First-principles data

Compound, Case, Method, Remark, Quadrupole coupling C_Q of ¹⁷O [MHz]
"a-InGaZnO₄ (low density, 5.24 g/cc)", "O atom (bonded to 2 Ga; 2.74 Å from the defect) at an O vacancy (charge +2; the missing O was bonded to 1 In, 1 Ga and 1 Zn; nearest metals In at 2.2 Å, Zn at 2.7 Å, Ga at 2.8 Å, Zn at 3.0 Å and Zn at 3.2 Å)", LAK on r2SCAN geometries, such values missed their lab check; a learned potential made the glass, 4.01
amorphous Ga-Zn oxide (Ga:Zn = 1:2), "O atom (bonded to 3 Ga; 3.90 Å from the defect) at an O vacancy holding two H (charge +2; as one H on metal and a hydroxyl; the missing O was bonded to 1 Ga and 3 Zn; nearest metals Ga at 1.9 Å, Zn at 1.9 Å, Zn at 2.1 Å, Zn at 2.8 Å and Zn at 3.3 Å)", LAK on r2SCAN geometries, such values missed their lab check; a learned potential made the glass, 4.33